Simulation summary

Crystal & Symmetry & System & Functional & Remark & Result \\
\hline
cobalt aluminide & No. 198 & - & DFT (PBE) & - & density of electronic states g(E) within roughly 0.2 eV on either side of the Fermi level 0.750 states/eV per atom \\
HfCo₃B₂ & No. 191 & - & DFT (PBEsol) & doubtful & density of electronic states g(E) within roughly 0.2 eV on either side of the Fermi level 0.401 states/eV per atom \\
NbSe2 & - & sheet & DFT (PBE) & - & density of electronic states g(E) within roughly 0.2 eV on either side of the Fermi level 0.877 states/eV per atom \\
HfSnTe₃S & No. 6 & +1.5% [010]/[100] shear strain & rev-vdW-DF2 & doubtful & density of electronic states g(E) within roughly 0.2 eV on either side of the Fermi level 0.222 states/eV per atom \\
CoVO4 & Cmmm & - & r2SCAN meta-GGA & - & density of electronic states g(E) within roughly 0.2 eV on either side of the Fermi level 0.362 states/eV per atom \\
ZrTaSi₂ & No. 26 & - & DFT (PBEsol) & - & density of electronic states g(E) within roughly 0.2 eV on either side of the Fermi level 0.420 states/eV per atom \\
TaNb₂N₃ & No. 71 & - & DFT-LDA & - & density of electronic states g(E) within roughly 0.2 eV on either side of the Fermi level 0.434 states/eV per atom \\
Si₃C & No. 160 & -3% strain along the [0001] axis, no transverse cell relaxation & LDA (VWN) & - & density of electronic states g(E) within roughly 0.2 eV on either side of the Fermi level 0.210 states/eV per atom; mean magnitude of the group velocity on the Fermi surface 7.881 10⁵ m/s \\
Hf₄AlGeC₂ & No. 187 & fixed Ti₄AlGeC₂ cell & DFT-LDA & - & density of electronic states g(E) within roughly 0.2 eV on either side of the Fermi level 0.348 states/eV per atom \\
In₂CO & No. 187 & - & MS2 & - & density of electronic states g(E) within roughly 0.2 eV on either side of the Fermi level 0.112 states/eV per atom \\
NbPF & Cmmm & -3.6% uniaxial strain along [010], other dimensions held & vdW-DF & - & density of electronic states g(E) within roughly 0.2 eV on either side of the Fermi level 0.454 states/eV per atom \\
NaGa₄ & No. 139 & (001) biaxial strain, ε = -2.4% & DFT-LDA & - & density of electronic states g(E) within roughly 0.2 eV on either side of the Fermi level 0.201 states/eV per atom \\
CoPdSi₂ & No. 4 & (100) biaxial strain, ε = +2% & r2SCAN meta-GGA & - & density of electronic states g(E) within roughly 0.2 eV on either side of the Fermi level 0.406 states/eV per atom; E_strain 6.554 meV per atom; avg. in-plane stress (+ = tension) 4.189 GPa \\
SrScSn2Si2 & Amm2 & -1.5% biaxial strain in the (001) plane, other dimensions held & DFT-LDA & - & density of electronic states g(E) within roughly 0.2 eV on either side of the Fermi level 0.435 states/eV per atom; avg. in-plane stress (+ = tension) -2.388 GPa \\
Hf₂ZrC₃ & No. 139 & fixed Hf₂TiC₃ cell & optB86b-vdW & - & density of electronic states g(E) within roughly 0.2 eV on either side of the Fermi level 0.133 states/eV per atom \\
PtPdNi₂Ge₄ & No. 6 & -1% [001] uniaxial strain & DFT (PBE) & - & density of electronic states g(E) within roughly 0.2 eV on either side of the Fermi level 0.298 states/eV per atom; E_strain 0.543 meV per atom; σ (uniaxial, tension positive) -1.138 GPa \\